{"compound": "Ga6TeSe3S2", "system": "sheet", "method": "PBEsol", "computed min. direct gap [eV]": 1.998}
{"compound": "NiCo4Fe5", "space_group": "Cmmm, No. 65", "system": "+2.4% equibiaxial strain in (001)", "method": "EAM (force field)", "V/N [Å^3/atom]": 12}